First-principles data

ramsdellite TiO2 in Pnma was studied in r²SCAN, where its energy above hull equals 57 meV/atom, its cohesive energy equals 6.72 eV/atom and its density equals 3.90 g/cm³. In the lab, it shows a density of 3.87 g/cm³ (TiO2-R (ramsdellite)). In the lab, TiO2 (phase not stated) shows a cohesive energy of 458 kcal/mol (experimental atomization energy).
Within r²SCAN+U, V$_2$O$_3$ (vanadium sesquioxide) in Iba2 is found to have an energy above hull of 0.0 meV/atom and a density of 4.78 g/cm³. As measured, V2O3 (rhombohedral, R-3c) has a density of 4.82 g/cm³.
Within r²SCAN+rVV10, defect chalcopyrite CdAl$_2$Te$_4$ is found to have an energy above hull of 0.0 meV/atom, a cohesive energy of 3.25 eV/atom, a density of 4.97 g/cm³ and a formation energy with spin-orbit coupling of -0.545 eV/atom. Experiment gives it a density of 5.1 g/cm³ (defect chalcopyrite, structure assignment uncertain).
Within r²SCAN+rVV10, Cu2HgSiTe2Se2 in Fmm2 is found to have an energy above hull of 37 meV/atom, a cohesive energy of 3.25 eV/atom, a density of 6.42 g/cm³ and a formation energy with spin-orbit coupling of -0.217 eV/atom.